DFT results

AlCl adsorbed on bare Cu(111), coverage 1.14 per nm², intact by rev-vdW-DF2 => min. d(Al–Cu), adsorbate Al to surface Cu 2.41 Å
Al(CH3) adsorbed on Al-terminated θ-CuAl2(001) by rev-vdW-DF2 => minimum bond length from adsorbed-species aluminum to surface copper 2.49 Å, nearest-neighbor distance from adsorbate Al to surface Al 2.66 Å, d(Al–C) in the adsorbate 1.98 Å, d(C–H) in the adsorbate 1.10 Å